Compound  Space group  Case  Method  Remark  Result
Fr₂KYBr₆(110) surface  #225  16.5 Å slab  HSE06  -  calculated minimum direct band gap 5.043 eV
IrNiSi₄  #166  Sb substituting for Si (SbSi) (4-fold site), 1 of 16 replaced  HSE06  -  density of states within about 0.4 eV of the Fermi energy 0.191 states/eV per atom
InNH₅OF₄  #2  -  HSE06  -  calculated widest band gap in the vicinity of the Fermi level 7.097 eV; calculated ε(lowest unoccupied) − ε(highest occupied) 7.097 eV
RbMnVBr₆  #149  -  vdW-DF-cx  -  magnetic moment 0.8 Bohr magnetons per atom
PtTe5  Cmmm  (100) surface, 8.2 Å film  r2SCAN  -  E_vac − E_F 4.8 eV
Ti2Si  P63/mmc  -  HSE06  doubtful: it includes the strain energy of another functional's geometry  formation enthalpy -0.7 eV/atom
PbSn₃S₄  #6  -  LDA  -  calculated widest band gap in the vicinity of the Fermi level 0.458 eV; calculated ε(lowest unoccupied) − ε(highest occupied) 0.458 eV
Cs₂PdTeO₆(112̄0) surface  #164  9.6 Å slab  HSE06  -  calculated minimum direct band gap 3.432 eV